Simulation summary

At the ωB97M-V/SMD//B3LYP-D4 level, the aqueous cleavage of the Si-O bond of Si(OH)3-OAl(OH)3⁻ (a cluster model of a silicate of Al) by OH⁻ (3 further explicit waters, etchant at 1 mol/L, associative path) (remark: this method missed its lab check; the change with temperature is unreliable; continuum solvation is poor at so high a charge; the metal has fewer neighbors than in many solids, so may react far more easily than its film; the metal may hold too few waters; forms with a further bridge, which can be much lower, were left out) shows a Gibbs free energy of activation ΔG‡ at 80 °C for the greatest climb from the reactants or any previously reached minimum of 87.5 kJ mol⁻¹ and a log10 of the Eyring rate constant per bond (s⁻¹) at 80 °C and 1 M etchant of -0.1.
According to ωB97M-V/SMD//B3LYP-D4, the aqueous cleavage of the Si-O bond of SiF3-OH by OH⁻ (3 further explicit waters, etchant at 1 mol/L, associative path) (remark: this method missed its lab check; the change with temperature is unreliable) has a Gibbs free energy of activation ΔG‡ at 80 °C for the greatest climb from the reactants or any previously reached minimum of 69.0 kJ mol⁻¹ and a log10 of the Eyring rate constant per bond (s⁻¹) at 80 °C and 1 M etchant of 2.7.
According to ωB97M-V/SMD//B3LYP-D4, the aqueous cleavage of the Ge-H bond of Ge(GeH3)2(SiH3)-H (a cluster model of SiGe) by water (3 further explicit waters, in pure water, direct path with no adduct) (remark: this method missed its lab check; the change with temperature is unreliable; ωB97M-V's barriers for Ge and SiGe are far above those from measured etch rates) has a Gibbs free energy of activation ΔG‡ at 80 °C for the greatest climb from the reactants or any previously reached minimum of 205.0 kJ mol⁻¹, a log10 of the per-bond transition state theory rate in s⁻¹ at 80 °C in pure H2O of -17.5, a Gibbs free energy of activation ΔG‡ at 160 °C for the greatest climb from the reactants or any previously reached minimum of 219.1 kJ mol⁻¹ and a log10 of the per-bond transition state theory rate in s⁻¹ at 160 °C in pure H2O of -13.5.
At the ωB97M-V/SMD//B3LYP-D4 level, the cleavage of the In–N bond by H3PO4 in water for the InCl2(H2O)-NH2 cluster model of InN (3 further explicit waters, etchant at 1 mol/L, a path on which the metal first binds the new group) (remark: this method missed its lab check; the change with temperature is unreliable; the metal has fewer neighbors than in many solids, so may react far more easily than its film; the metal may hold too few waters; ωB97M-V's barriers on metals are below measured ones) shows a Gibbs free energy of activation ΔG‡ at 80 °C for the greatest climb from the reactants or any previously reached minimum of 68.7 kJ mol⁻¹, a log10 of the Eyring rate constant per bond (s⁻¹) at 80 °C and 1 M etchant of 2.7, a Gibbs free energy of activation ΔG‡ at 160 °C for the greatest climb from the reactants or any previously reached minimum of 69.7 kJ mol⁻¹ and a log10 of the Eyring rate constant per bond (s⁻¹) at 160 °C and 1 M etchant of 4.6.
At the ωB97M-V/SMD//B3LYP-D4 level, the aqueous cleavage of the Ge-Ge bond of Ge(GeH3)(OH)2-GeH3 (a cluster model of germanium) by HF (3 further explicit waters, etchant at 1 mol/L, associative path) (remark: this method missed its lab check; the change with temperature is unreliable; ωB97M-V's barriers for Ge and SiGe are far above those from measured etch rates) shows a Gibbs free energy of activation ΔG‡ at 80 °C for the greatest climb from the reactants or any previously reached minimum of 140.3 kJ mol⁻¹ and a log10 of the Eyring rate constant per bond (s⁻¹) at 80 °C and 1 M etchant of -7.9.
According to ωB97M-V/SMD//B3LYP-D4, the aqueous-phase reaction of GeH3-OH with HF and H3O⁺ that breaks the Ge–O bond (3 further explicit waters, etchant at 1 mol/L, its parts already together, associative path) (remark: this method missed its lab check; the change with temperature is unreliable; rough, as its top isn't a saddle) has a Gibbs free energy of activation ΔG‡ at 80 °C for the greatest climb from the reactants or any previously reached minimum of 23.1 kJ mol⁻¹ and a log10 of the pseudo-first-order Eyring rate constant per bond in s⁻¹ at 80 °C and 1 mol/L preassociated etchant of 9.5.
According to ωB97M-V/SMD//B3LYP-D4, Si–N bond cleavage in the silicon oxynitride cluster model Si(OSiH3)2(NH2)-NHSiH3 by OH⁻ in aqueous solution (3 further explicit waters, etchant at 1 mol/L, associative path) (remark: this method missed its lab check; the change with temperature is unreliable; probably overstates the barrier, as another protonated group would leave first; ωB97M-V's Si-N barriers are far below those from measured etch rates) has an activation free energy at 80 °C (largest rise from the reactants or any earlier minimum, on or off the pathway) of 60.1 kJ mol⁻¹ and a log10 of the Eyring rate constant per bond (s⁻¹) at 80 °C and 1 M etchant of 4.0.
According to ωB97M-V/SMD//B3LYP-D4, OH⁻-mediated Ge–Si bond breaking with N(CH3)4⁺ participation in the SiGe model compound GeH2(SiH3)-SiH3 in water (3 further explicit waters, etchant at 1 mol/L, its parts already together, direct path with no adduct) (remark: this method missed its lab check; the change with temperature is unreliable; ωB97M-V's barriers for Ge and SiGe are far above those from measured etch rates) has a Gibbs free energy of activation ΔG‡ at 80 °C for the greatest climb from the reactants or any previously reached minimum of 125.1 kJ mol⁻¹ and a log10 of the pseudo-first-order Eyring rate constant per bond in s⁻¹ at 80 °C and 1 mol/L preassociated etchant of -5.6.
According to ωB97M-V/SMD//B3LYP-D4, ethylenediamine-mediated hydrolysis of the Si–O linkage in the SiO2 model compound Si(OSiH3)2F-OSiH3 under aqueous conditions (3 further explicit waters, etchant at 1 mol/L, associative path) (remark: this method missed its lab check; the change with temperature is unreliable) has a Gibbs free energy of activation ΔG‡ at 80 °C for the greatest climb from the reactants or any previously reached minimum of 51.0 kJ mol⁻¹ and a log10 of the Eyring rate constant per bond (s⁻¹) at 80 °C and 1 M etchant of 5.3.
At the ωB97M-V/SMD//B3LYP-D4 level, the cleavage of the Si–O bond by NH3 in water for the Si(OSiH3)2(OH)-OSiH3 cluster model of SiO2 (3 further explicit waters, etchant at 1 mol/L, associative path) (remark: this method missed its lab check; the change with temperature is unreliable) shows a Gibbs free energy of activation ΔG‡ at 80 °C for the greatest climb from the reactants or any previously reached minimum of 127.7 kJ mol⁻¹ and a log10 of the Eyring rate constant per bond (s⁻¹) at 80 °C and 1 M etchant of -6.0.
According to ωB97M-V/SMD//B3LYP-D4, the oxidation by aqueous Cl2 of the Si–Si bond in silicon modeled as a SiH2(SiH3)–SiH3 cluster (3 further explicit waters, etchant at 1 mol/L, one-step oxidation) (remark: this method missed its lab check; the change with temperature is unreliable) has a Gibbs free energy of activation ΔG‡ at 80 °C for the greatest climb from the reactants or any previously reached minimum of 110.9 kJ mol⁻¹ and a log10 of the Eyring rate constant per bond (s⁻¹) at 80 °C and 1 M etchant of -3.5.
At the ωB97M-V/SMD//B3LYP-D4 level, the aqueous etch step in which H2O, aided by the H2PO4⁻ ion, breaks the Si-O bond of the SiO2 model cluster Si(OSiH3)(OH)2-OSiH3 (3 further explicit waters, etchant at 1 mol/L, associative path) (remark: this method missed its lab check; the change with temperature is unreliable) shows a Gibbs free energy of activation ΔG‡ at 80 °C for the greatest climb from the reactants or any previously reached minimum of 72.9 kJ mol⁻¹, a log10 of the Eyring rate constant per bond (s⁻¹) at 80 °C and 1 M etchant of 2.1, a Gibbs free energy of activation ΔG‡ at 160 °C for the greatest climb from the reactants or any previously reached minimum of 89.3 kJ mol⁻¹ and a log10 of the Eyring rate constant per bond (s⁻¹) at 160 °C and 1 M etchant of 2.2.
At the ωB97M-V/SMD//B3LYP-D4 level, the Si(NHSiH3)(NH2)2-NHSiH3 + H2O reaction in aqueous solution (Si–N cleavage, silicon nitride cluster model) (3 further explicit waters, in pure water, associative path) (remark: this method missed its lab check; the change with temperature is unreliable; ωB97M-V's Si-N barriers are far below those from measured etch rates) shows a Gibbs free energy of activation ΔG‡ at 80 °C for the greatest climb from the reactants or any previously reached minimum of 90.9 kJ mol⁻¹, a log10 of the per-bond transition state theory rate in s⁻¹ at 80 °C in pure H2O of -0.6, a Gibbs free energy of activation ΔG‡ at 160 °C for the greatest climb from the reactants or any previously reached minimum of 104.8 kJ mol⁻¹ and a log10 of the per-bond transition state theory rate in s⁻¹ at 160 °C in pure H2O of 0.3.
According to ωB97M-V/SMD//B3LYP-D4, the splitting of the Si–Cl bond in Si(SiH3)3–Cl (a cluster mimicking Si after halogen-based etching) on reaction with NH3 under aqueous conditions (3 further explicit waters, etchant at 1 mol/L, associative path) (remark: this method missed its lab check; the change with temperature is unreliable; rough, as its top isn't a saddle) has a Gibbs free energy of activation ΔG‡ at 80 °C for the greatest climb from the reactants or any previously reached minimum of 57.3 kJ mol⁻¹ and a log10 of the Eyring rate constant per bond (s⁻¹) at 80 °C and 1 M etchant of 4.4.
At the ωB97M-V/SMD//B3LYP-D4 level, the aqueous cleavage of the Sn-O bond of Sn(OH)3-OSn(OH)2CH3 (a cluster model of a tin-oxo resist) by acid hydrolysis with H3O⁺ (3 further explicit waters, etchant at 1 mol/L, hydrolysis) (remark: this method missed its lab check; the change with temperature is unreliable; the metal has fewer neighbors than in many solids, so may react far more easily than its film; the metal may hold too few waters; ωB97M-V's barriers on metals are below measured ones; forms with a further bridge, which can be much lower, were left out) shows a Gibbs free energy of activation ΔG‡ at 80 °C for the greatest climb from the reactants or any previously reached minimum of 60.5 kJ mol⁻¹, a log10 of the Eyring rate constant per bond (s⁻¹) at 80 °C and 1 M etchant of 3.9, a Gibbs free energy of activation ΔG‡ at 160 °C for the greatest climb from the reactants or any previously reached minimum of 61.4 kJ mol⁻¹ and a log10 of the Eyring rate constant per bond (s⁻¹) at 160 °C and 1 M etchant of 5.5.
According to ωB97M-V/SMD//B3LYP-D4, hydrolytic Si–N scission mediated by aqueous H3PO4 in a Si(OH)2F-NHSiH3 cluster representing silicon nitride (3 further explicit waters, etchant at 1 mol/L, associative path) (remark: this method missed its lab check; the change with temperature is unreliable; ωB97M-V's Si-N barriers are far below those from measured etch rates) has a Gibbs free energy of activation ΔG‡ at 80 °C for the greatest climb from the reactants or any previously reached minimum of 56.9 kJ mol⁻¹, a log10 of the Eyring rate constant per bond (s⁻¹) at 80 °C and 1 M etchant of 4.4, a Gibbs free energy of activation ΔG‡ at 160 °C for the greatest climb from the reactants or any previously reached minimum of 75.2 kJ mol⁻¹ and a log10 of the Eyring rate constant per bond (s⁻¹) at 160 °C and 1 M etchant of 3.9.
At the ωB97M-V/SMD//B3LYP-D4 level, the aqueous-phase reaction of H2O with the hydrogen-terminated Si10 cage that cleaves the SiH2-Si bond at an edge site representing the (100) surface (3 further explicit waters, in pure water, direct path with no adduct) (remark: this method missed its lab check; the change with temperature is unreliable; rough, as its top isn't a saddle) shows a Gibbs free energy of activation ΔG‡ at 80 °C for the greatest climb from the reactants or any previously reached minimum of 130.8 kJ mol⁻¹, a log10 of the per-bond transition state theory rate in s⁻¹ at 80 °C in pure H2O of -6.5, a Gibbs free energy of activation ΔG‡ at 160 °C for the greatest climb from the reactants or any previously reached minimum of 144.4 kJ mol⁻¹ and a log10 of the per-bond transition state theory rate in s⁻¹ at 160 °C in pure H2O of -4.5.
According to ωB97M-V/SMD//B3LYP-D4, Sn-O bond breaking by Cl⁻(aq) in SnO2 modeled as a Sn(OH)3-OSn(OH)3 cluster (3 further explicit waters, etchant at 1 mol/L, a path on which the metal first binds the new group) (remark: this method missed its lab check; the change with temperature is unreliable; the metal has fewer neighbors than in many solids, so may react far more easily than its film; the metal may hold too few waters; ωB97M-V's barriers on metals are below measured ones; forms with a further bridge, which can be much lower, were left out) has a Gibbs free energy of activation ΔG‡ at 80 °C for the greatest climb from the reactants or any previously reached minimum of 47.2 kJ mol⁻¹ and a log10 of the Eyring rate constant per bond (s⁻¹) at 80 °C and 1 M etchant of 5.9.
At the ωB97M-V/SMD//B3LYP-D4 level, the aqueous oxidation of the Si-B bond of SiH2(OH)-BH3⁻ (a cluster model of boron-doped silicon) by HO2⁻ (3 further explicit waters, etchant at 1 mol/L, one-step oxidation) (remark: this method missed its lab check; the change with temperature is unreliable; continuum solvation is poor at so high a charge) shows a Gibbs free energy of activation ΔG‡ at 80 °C for the greatest climb from the reactants or any previously reached minimum of 97.1 kJ mol⁻¹ and a log10 of the Eyring rate constant per bond (s⁻¹) at 80 °C and 1 M etchant of -1.5.
According to ωB97M-V/SMD//B3LYP-D4, Ge-Ge bond cleavage by F⁻ in the germanium cluster model GeH(GeH3)F-GeH3 in water (3 further explicit waters, etchant at 1 mol/L, associative path) (remark: this method missed its lab check; the change with temperature is unreliable; ωB97M-V's barriers for Ge and SiGe are far above those from measured etch rates) has a Gibbs free energy of activation ΔG‡ at 80 °C for the greatest climb from the reactants or any previously reached minimum of 137.1 kJ mol⁻¹ and a log10 of the Eyring rate constant per bond (s⁻¹) at 80 °C and 1 M etchant of -7.4.
According to ωB97M-V/SMD//B3LYP-D4, NH3-assisted hydrolysis of the Ge–Si bond in the SiGe cluster model Ge(SiH3)(OH)2-SiH3 in aqueous solution (3 further explicit waters, etchant at 1 mol/L, associative path) (remark: this method missed its lab check; the change with temperature is unreliable; ωB97M-V's barriers for Ge and SiGe are far above those from measured etch rates) has a Gibbs free energy of activation ΔG‡ at 80 °C for the greatest climb from the reactants or any previously reached minimum of 122.7 kJ mol⁻¹ and a log10 of the Eyring rate constant per bond (s⁻¹) at 80 °C and 1 M etchant of -5.3.
At the ωB97M-V/SMD//B3LYP-D4 level, Si–H bond cleavage in Si(OH)F2-H by F⁻ in aqueous solution (3 further explicit waters, etchant at 1 mol/L, associative path) (remark: this method missed its lab check; the change with temperature is unreliable) shows a Gibbs free energy of activation ΔG‡ at 80 °C for the greatest climb from the reactants or any previously reached minimum of 100.9 kJ mol⁻¹ and a log10 of the Eyring rate constant per bond (s⁻¹) at 80 °C and 1 M etchant of -2.1.
According to ωB97M-V/SMD//B3LYP-D4, the aqueous cleavage of the Si-O bond of SiF-O at a corner of the cage Si4O6, whose other corners bear H (a cluster model of SiO2) by H3PO4 (3 further explicit waters, etchant at 1 mol/L, associative path) (remark: this method missed its lab check; the change with temperature is unreliable) has a Gibbs free energy of activation ΔG‡ at 80 °C for the greatest climb from the reactants or any previously reached minimum of 47.8 kJ mol⁻¹, a log10 of the Eyring rate constant per bond (s⁻¹) at 80 °C and 1 M etchant of 5.8, a Gibbs free energy of activation ΔG‡ at 160 °C for the greatest climb from the reactants or any previously reached minimum of 64.6 kJ mol⁻¹ and a log10 of the Eyring rate constant per bond (s⁻¹) at 160 °C and 1 M etchant of 5.2.
At the ωB97M-V/SMD//B3LYP-D4 level, the reaction of the HF2⁻ ion with Ge(SiH3)2(OH)-H (a cluster model of SiGe) in water that breaks the Ge-H bond (3 further explicit waters, etchant at 1 mol/L, direct path with no adduct) (remark: this method missed its lab check; the change with temperature is unreliable; ωB97M-V's barriers for Ge and SiGe are far above those from measured etch rates) shows a Gibbs free energy of activation ΔG‡ at 80 °C for the greatest climb from the reactants or any previously reached minimum of 119.0 kJ mol⁻¹ and a log10 of the Eyring rate constant per bond (s⁻¹) at 80 °C and 1 M etchant of -4.7.